Simulation summary

crystal	space group	case	theory	remark	result
rhombohedral Ti₂AgAl₃	#166	-	HSE	-	mean density of states in a window of roughly ±0.2 eV centred on E_F 0.283 states/eV per atom; degree of spin polarisation around E_F -50.64 %; Hill shear modulus 79.07 GPa; polycrystalline Young's modulus (Hill) 194.1 GPa; elastic constant C11 220.9 GPa; elastic constant C12 66.29 GPa
ScHfN	P-6m2	-	HSE12s	-	atomic volume 15.5 Å³/atom
hexagonal AgCuSi	#187	-	SevenNet-0 (machine-learned potential)	doubtful: it relaxed to a cell whose proportions differ from the given one's by over 8%	formation energy from the elements 0.13 eV/atom
rhombohedral HfSi₅C₆	#146	biaxially strained by +3% in the (0001) plane	DSH	-	calculated E_g 2.23 eV